Simulation summary

silver cobalt oxide AgCoO2 (space group R-3m, No. 166), +1.5% uniaxial strain along [0001]
functional: r2SCAN
E_strained − E_unstrained: 2.718 meV/atom
uniaxial normal stress (compression negative): 5.291 GPa

sodium palladium vanadium fluoride NaPdVF6 (space group P31c, No. 159)
functional: PBE+U
E_form: -2.57 eV atom⁻¹

L12 Pt3Mn (space group Pm-3m)
functional: PBEsol
density: 18.31 g/cm³
average distance from each atom to its closest neighbor: 2.738 Å
cell parameter a: 3.872 Å
mean bond length between the Pt site and its 12 nearest neighbours: 2.738 Å
experimental value: a = 3.89 Å (Cu3Au type, X-ray diffraction)

Cd2SeTe (space group P3m1, No. 156), +3% biaxial strain in the (0001) plane
functional: r2SCAN
remark: without LO-TO splitting
highest Γ-point phonon frequency: 170 1/cm